Calculated properties

[r2SCAN meta-GGA] LiUO2(PO4) (P-1): m*h (23° off [1−10]) = 3.3 m_0, effective mass of holes at 27° to the ac-plane normal = 4.2 m_0, m*h (9° off [101]) = 12 m_0
[r2SCAN meta-GGA] TlSb4F13 (I-4, No. 82): hole effective mass in the ab plane = 6.7 m_0, effective mass of holes in the c direction = 5.4 m_0